{"compound": "P63/mmc V2GaC(0001) on I41/amd TiO2(101)", "method": "r²SCAN+rVV10 with HSE06 band edges", "remark": "this method failed a lab check: a barrier's change between two metals on one substrate", "electron barrier height [eV]": 0.135, "hole barrier height [eV]": 3.46}
{"compound": "Pm-3m BaNbO3(110) on I-42d CuInS2(110)", "method": "r²SCAN+rVV10 with HSE06 band edges", "remark": "this method failed a lab check: a barrier's change between two metals on one substrate", "electron barrier height [eV]": -0.504, "hole barrier height [eV]": 1.69}
{"compound": "NbN (100) (Fm3̄m)/CsBr (100) (Pm3̄m)", "method": "r²SCAN+rVV10 with HSE06 band edges", "remark": "this method failed a lab check: a barrier's change between two metals on one substrate", "electron barrier height [eV]": 0.967, "hole barrier height [eV]": 4.60}
{"compound": "PdCoO₂ (011̄2) (R3̄m)/CaO (100) (Fm3̄m), fit 2", "method": "r²SCAN+rVV10 with HSE06 band edges", "remark": "this method failed a lab check: a barrier's change between two metals on one substrate", "electron barrier height [eV]": 3.60, "hole barrier height [eV]": 1.72}
{"compound": "TmAu (111) (Pm3̄m)/SrS (100) (Fm3̄m)", "method": "r²SCAN+rVV10 with HSE06 band edges", "remark": "this method failed a lab check: a barrier's change between two metals on one substrate; 4f levels left out", "electron barrier height [eV]": 0.245, "hole barrier height [eV]": 3.17}
{"compound": "Fm-3m Ag(110) on Pna21 BeSiN2(010)", "method": "r²SCAN+rVV10 with HSE06 band edges", "remark": "this method failed a lab check: a barrier's change between two metals on one substrate", "electron barrier height [eV]": 3.70, "hole barrier height [eV]": 2.81}
{"compound": "Im-3m Li(100) on Pm-3m Ca3SnO(100), fit 2", "method": "r²SCAN+rVV10 with HSE06 band edges", "remark": "this method failed a lab check: a barrier's change between two metals on one substrate", "electron barrier height [eV]": 0.240, "hole barrier height [eV]": 0.000981}
{"compound": "WC (112̄0) (P6̄m2)/Mg₂SiO₄ (100) (Pnma), fit 2", "method": "r²SCAN+rVV10 with HSE06 band edges", "remark": "this method failed a lab check: a barrier's change between two metals on one substrate", "electron barrier height [eV]": 2.82, "hole barrier height [eV]": 3.96}
{"compound": "Rh (100) (Fm3̄m)/KZnF₃ (100) (Pm3̄m)", "method": "r²SCAN+rVV10 with HSE06 band edges", "remark": "this method failed a lab check: a barrier's change between two metals on one substrate", "electron barrier height [eV]": 3.18, "hole barrier height [eV]": 3.20}
{"compound": "P63/mmc Mg(10-10) on I4/m Ga2Te5(100)", "method": "r²SCAN+rVV10 with HSE06 band edges", "remark": "this method failed a lab check: a barrier's change between two metals on one substrate", "electron barrier height [eV]": 0.695, "hole barrier height [eV]": 0.800}
{"compound": "P63/mcm Hf5Si3(10-11) on I-42d AgGaTe2(101)", "method": "r²SCAN+rVV10 with HSE06 band edges", "remark": "this method failed a lab check: a barrier's change between two metals on one substrate", "electron barrier height [eV]": 0.510, "hole barrier height [eV]": 0.548}
{"compound": "Ta (110) (Im3̄m)/InGa₃N₄ (010) (Cm) [wurtzite (11-20)]", "method": "r²SCAN+rVV10 with HSE06 band edges", "remark": "this method failed a lab check: a barrier's change between two metals on one substrate", "electron barrier height [eV]": 0.267, "hole barrier height [eV]": 1.92}
{"compound": "NbP (001) (I4₁md)/CaMnO₃ (010) (Pnma)", "method": "r²SCAN+rVV10 with HSE06 band edges", "remark": "this method failed a lab check: a barrier's change between two metals on one substrate", "electron barrier height [eV]": -0.378, "hole barrier height [eV]": 2.29}
{"compound": "Fm-3m Pt(110) on C2/m In2Ge2O7(110)", "method": "r²SCAN+rVV10 with HSE06 band edges", "remark": "this method failed a lab check: a barrier's change between two metals on one substrate", "electron barrier height [eV]": 0.590, "hole barrier height [eV]": 3.29}
{"compound": "P21/m MoTe2(001) on Pm-3m Ca3BiN(110)", "method": "r²SCAN+rVV10 with HSE06 band edges", "remark": "this method failed a lab check: a barrier's change between two metals on one substrate", "electron barrier height [eV]": 1.15}
{"compound": "I4/mmm HfH2(101) on Pmc21 AlGaN2(100) [wurtzite (11-20)]", "method": "r²SCAN+rVV10 with HSE06 band edges", "remark": "this method failed a lab check: a barrier's change between two metals on one substrate", "electron barrier height [eV]": 1.88, "hole barrier height [eV]": 2.51}
{"compound": "Pt (111) (Fm3̄m)/Cu₂HgSiS₄ (010) (Pmn2₁)", "method": "r²SCAN+rVV10 with HSE06 band edges", "remark": "this method failed a lab check: a barrier's change between two metals on one substrate", "electron barrier height [eV]": 0.885, "hole barrier height [eV]": 0.755}
{"compound": "Im-3m Nb(111) on Cmce KO(111)", "method": "r²SCAN+rVV10 with HSE06 band edges", "remark": "this method failed a lab check: a barrier's change between two metals on one substrate", "electron barrier height [eV]": 2.62, "hole barrier height [eV]": 1.62}
{"compound": "ZnO (101̄0)–Sn (100) interface", "method": "r²SCAN+rVV10 with HSE06 band edges", "electron barrier height [eV]": -0.211}
{"compound": "Al (111) (Fm3̄m)/Ag₃AsSe₃ (112̄0) (R3c)", "method": "r²SCAN+rVV10 with HSE06 band edges", "remark": "this method failed a lab check: a barrier's change between two metals on one substrate", "electron barrier height [eV]": 0.789, "hole barrier height [eV]": 0.558}
{"compound": "Ti₄O₅ (101) (I4/m)/CuBS₂ (101) (I4̄2d)", "method": "r²SCAN+rVV10 with HSE06 band edges", "remark": "this method failed a lab check: a barrier's change between two metals on one substrate", "electron barrier height [eV]": 1.61, "hole barrier height [eV]": 1.13}
{"compound": "WO₃ (001)–Au (001) interface", "method": "r²SCAN+rVV10 with HSE06 band edges", "electron barrier height [eV]": 0.422}
{"compound": "LiCl (110)–Ag (111) interface", "method": "r²SCAN+rVV10 with HSE06 band edges", "electron barrier height [eV]": 3.99}
{"compound": "YGe (001) (Cmcm)/SiO₂ (100) (I4̄2d)", "method": "r²SCAN+rVV10 with HSE06 band edges", "remark": "this method failed a lab check: a barrier's change between two metals on one substrate", "electron barrier height [eV]": 2.44, "hole barrier height [eV]": 5.39}